When lithium metavanadate in C2/c, #15 is calculated with PBE+U, the largest spin moment on one atom is 0.000 μB.
When M'-YTaO4 in P2/c (-0.5% biaxial strain in the (100) plane) is calculated with PBEsol, the longest distance from Ta to its first shell of neighbours is 2.194 Å and the strain normal to the (100) plane is 0.338 %.
We ran optB88-vdW on RuCu3 in P-6m2 and found that its density of states within about 0.2 eV of the Fermi level is 0.750 states/eV per atom and its mean Fermi velocity is 4.602 10⁵ m/s.
When InBSbAs in Pmm2, #25 is calculated with PBEsol, the lowest optical phonon at the zone centre (negative if imaginary) is 37.61 cm⁻¹.